Q: What does GGA-PBEsol give for TiNb2CN2 (I4/mmm)?
A: The calculated bandgap is 0.0 eV.

Experiment gives unstrained PbSe (rocksalt, Fm-3m) a band gap of 0.26 eV (direct).
Task: estimate the HSEsol result for rock-salt lead selenide (Fm-3m) (-1.6% biaxial strain in the (001) plane).
Answer: calculated bandgap 0.5 eV